Computed values

Crystal & Symmetry & Theory & Average effective mass of holes [m_e] & experiment \\
\hline
F1 Ga1 H2 O2 & P$\bar{1}$, no. 2 & r²SCAN, averaged at 300 K, over all directions & 4.03 & - \\
I2 K1 Na1 Sr1 Te1 & Ibam, no. 72 & r²SCAN+rVV10, without spin-orbit coupling, averaged at 300 K, over all directions & 1.14 & - \\
NaCaAsO4 & Cmcm & r²SCAN+rVV10, averaged at 300 K & 3.57 & - \\
HoAsO4 & I41/amd & r²SCAN+rVV10, averaged at 300 K & 2.96 & - \\
As3 Ho2 O12 Tl1 & C2/c, no. 15 & r²SCAN+rVV10, averaged at 300 K & 5.48 & - \\
gallium arsenate & P2$_1$/c, no. 14 & r²SCAN+rVV10, averaged at 300 K & 3.36 & - \\
MgSnF6 & R-3 & r²SCAN+rVV10, averaged at 300 K & 9.68 & - \\
magnesium hydroxyfluoride & P$\bar{3}$m1, no. 164 & r²SCAN+rVV10, averaged at 300 K & 5.09 & - \\
magnesium zinc oxide Mg$_2$ZnO$_3$ & I4/mmm, no. 139 & r²SCAN, averaged at 300 K, over all directions & 0.88 & - \\
Li1 O6 Sb1 Sn1 Zn1 & Pnn2, no. 34 & r²SCAN+rVV10, averaged at 300 K & 6.97 & - \\
ScGaTeO6 & P42nm & r²SCAN+rVV10, averaged at 300 K & 1.81 & - \\
As8 Ho5 In1 O32 Tl2 & Pmm2, no. 25 & r²SCAN+rVV10, averaged at 300 K & 4.02 & - \\
Al3 Be2 Li3 S10 Zn2 & Pna2$_1$, no. 33 & r²SCAN, averaged at 300 K, over all directions & 1.92 & - \\
Cu2 S3 Se1 Si1 Zn1 & Cm, no. 8 & r²SCAN, averaged at 300 K, over all directions & 0.96 & - \\
CaO & P63/mmc & r²SCAN, averaged at 300 K, over all directions & 0.98 & - \\
Al3 As4 Ga1 Ge4 O24 & Cmm2, no. 35 & r²SCAN+rVV10, averaged at 300 K & 1.57 & - \\
barium gallium oxide BaGa$_4$O$_7$ & P6$_3$/m, no. 176 & r²SCAN, without spin-orbit coupling, averaged at 300 K, over all directions & 2.57 & - \\
B3 C20 Na3 & Pm$\bar{3}$n, no. 223 & r²SCAN, averaged at 300 K, over all directions & 1.41 & - \\
Ga2 Ge2 O7 & P2$_1$/c, no. 14 & r²SCAN, without spin-orbit coupling, averaged at 300 K, over all directions & 3.35 & - \\
lithium mercury chloride Li$_2$HgCl$_4$ & Cmmm, no. 65 & r²SCAN+rVV10, averaged at 300 K & 1.52 & - \\
NaBiTiO4 & Pbcm & r²SCAN+rVV10, without spin-orbit coupling, averaged at 300 K, over all directions & 1.96 & - \\
calcite-type indium borate & R$\bar{3}$c, no. 167 & r²SCAN+rVV10, averaged at 300 K & 1.73 & - \\
thallium samarium sulfide TlSmS$_2$ & R$\bar{3}$m, no. 166 & r²SCAN+rVV10, without spin-orbit coupling, averaged at 300 K, over all directions & 0.36 & - \\
Ba1 Cd1 Mo1 O6 Sr1 & R$\bar{3}$, no. 148 & r²SCAN+rVV10, without spin-orbit coupling, averaged at 300 K, over all directions & 1.29 & - \\
silicon carbide & P2$_1$, no. 4 & r²SCAN, averaged at 300 K, over all directions & 0.79 & SiC (phase not stated): hole mass = 1 m_e (mean value) \\
ZnBe2S3 & Cc & r²SCAN, averaged at 300 K, over all directions & 0.75 & - \\
magnesium beryllium sulfide MgBeS$_2$ & I$\bar{4}$2d, no. 122 & r²SCAN, averaged at 300 K, over all directions & 1.09 & - \\
Tl4ZrO4 & P-1 & r²SCAN, without spin-orbit coupling, averaged at 300 K, over all directions & 1.92 & - \\
Ge1 Mg35 Mn4 O40 & Cm, no. 8 & r²SCAN+U, without spin-orbit coupling, averaged at 300 K, over all directions & 46.29 & - \\
sodium hydride & Fm$\bar{3}$m, no. 225 & r²SCAN+rVV10, without spin-orbit coupling, averaged at 300 K, over all directions & 1.56 & - \\
CaSnF6 & P-31c & r²SCAN+rVV10, averaged at 300 K & 37.30 & - \\
Ge2 Hf1 O6 & C2/c, no. 15 & r²SCAN+rVV10, averaged at 300 K & 3.34 & - \\